Simulation summary

monoclinic HfO2 (-111) slab, initially bare and then modified by exchanging O for 2 Br (3.1 per nm²), recoil ejection of Hf from the surface, kick along the outward normal to the Hf atom, which has 5 Hf-O and 2 Hf-Br bonds to the surface and lies 2.43 Å below the highest atom, 1.31 nm² cell at 0 K, one trajectory after a recoil of 18.24 eV, the departing fragment being the kicked atoms with any ligands that hung on them, less any that have broken away by r2SCAN molecular dynamics (remark: may be off, as the trajectory didn't conserve energy well) -> force pulling the departing fragment back (at 13.35 fs) 6.92 eV/Å, force pulling the departing fragment back (at 24.68 fs) 8.99 eV/Å, force pulling the departing fragment back (at 40.73 fs) 7.00 eV/Å, force pulling the departing fragment back (at 58.73 fs) 6.21 eV/Å, force pulling the departing fragment back (at 85.73 fs) 1.53 eV/Å, force pulling the departing fragment back (at 121.73 fs) -0.63 eV/Å
4H-SiC(0001), with one H on each top Si atom, etch step (*C)3Si• + Cl2(g) → (*C)3SiCl + Cl(g) (the dangling bond taking Cl from Cl2), 0.98 nm² cell by HSE06-D3(BJ)//r2SCAN+rVV10 with a ωB97M-V cluster correction (remark: r2SCAN+rVV10 missed its lab check on barriers; its electronic state is in doubt; no saddle was found; on the hexagonally stacked one of this polytype's two terraces; semilocal DFT tends to lower or remove radicals' barriers) -> overall barrier (largest rise from any state to a later one, desorption included) 0.16 eV